DFT results

With vdW-DF3-opt2, we obtain for the (100) surface of Y2Cu2O5 (C2/m) (11.5 Å film) a work function of 5.12 eV. Calculations on a (001)-oriented rhombohedral Pd₂Ni₂Zn₃ surface (R3̄m) (12.0 Å film) with r²SCAN yield a work function of 4.62 eV. Calculations on a (112̄0)-oriented hexagonal Ti₄InGeC₂ surface (P6̄m2) (7.7 Å film) with HSE yield a work function of 3.37 eV. With HSEsol, we obtain for a (100)-oriented tetragonal CCOC surface (I4/mmm) (7.6 Å film) a work function of 5.43 eV. With r2SCAN+rVV10, we obtain for a (111)-oriented L12 VPd₃ surface (11.1 Å film) a work function of 4.69 eV. Calculations on a (110)-oriented tetragonal W₄Rh₅Zn surface (P4/mmm) (7.8 Å film) with GGA-PBEsol yield a work function of 4.81 eV. Calculations on a (100)-oriented tetragonal Ni₆SnSe₂ surface (I4mm) (3.6 Å film) with r²SCAN yield a work function of 4.56 eV. Calculations on a (001)-oriented cubic TaSn surface (P2₁3) (5.4 Å film) with r²SCAN yield a work function of 4.00 eV.